When zinc-blende InP (-3% strain along the [110] axis, no transverse cell relaxation) is calculated with Vashishta (force field), the lowest optical phonon at the zone centre (negative if imaginary) is 341.7 cm⁻¹. We ran SevenNet-0 (machine-learned potential) on YLuSi2O7 (space group No. 5) and found that its lowest optical phonon at the zone centre (negative if imaginary) is 97.85 cm⁻¹.